Formula  Space group  Case  Method  Remark  Result
CoPtNi4Cu2  P3m1, no. 156  under 2.5 GPa  DFT (PBEsol)  -  ΔV/V0 -1.133 %
NaYSe2  R-3m, no. 166  constrained to the NaYS2 lattice  DFT (PBE)  without LO-TO splitting  highest optical phonon frequency at Γ 236 cm-1
ZrPI  P3m1, no. 156  -  r²SCAN+rVV10  -  calculated min. direct gap 2.027 eV
In2NP  P3m1, no. 156  -  DFT (PBEsol)  -  volume per atom 20 Å³/atom
ordered Cd0.5Zn0.5O  P-4m2, no. 115  [100] axis strained uniaxially by +1.5%  revPBE+D3  -  strain energy Es 0.708 meV atom⁻¹; longitudinal stress in uniaxial tension (+) or compression (−) 0.849 GPa
8H-carborundum  -  under uniaxial strain of +1.5% in the [11-20] direction, other dimensions fixed  Tersoff (force field)  -  strain energy Es 3.471 meV atom⁻¹; longitudinal stress in uniaxial tension (+) or compression (−) 7.088 GPa
Sc6InB2Sb  P4/mmm, no. 123  -  DFT (PBEsol)  -  formation energy -0.6 eV atom⁻¹
MnCu2  Pnma, no. 62  -  DFT (PBE)  -  cell length a 5.223 Å; b 3.663 Å; c-axis lattice parameter 7.889 Å; density ρ 8.010 g/cm^3; nearest-neighbor distance averaged over all atoms 2.561 Å; minimum first-shell coordination distance d_min of Mn 2.525 Å
caesium-I  -  biaxial ε∥ = +3%, (111) plane  DFT (r2SCAN)  -  electronic density of states near the Fermi level (within about 0.2 eV) 1.165 states/eV per atom; average Fermi velocity 5.962 10⁵ m/s
RbCuO  I4/mmm, no. 139  starting from the I4/mmm structure  DFT (r2SCAN)  -  calculated min. direct gap 1.534 eV
PtCrO2  C2/m, no. 12  [001] axis strained uniaxially by +3%  r²SCAN+rVV10  -  magnetic moment 0.0 μB per atom
CsKMnF6  F-43m, no. 216  -  PBEsol+U  -  magnetic moment 0.3 μB per atom